Task: estimate the HSE06 result for HfScLaBaO6 (R3, #146) (remark: doubtful: it includes the strain energy of another functional's geometry).
Answer: excess enthalpy over a mechanical mixture of R3 BaLa2HfO6 and R3 BaSc2HfO6 -13.49 meV per atom

Q: What does HSE06 give for CaHe2HfF6 (Fm-3m, #225)?
A: The calculated band gap Eg is 10.1 eV.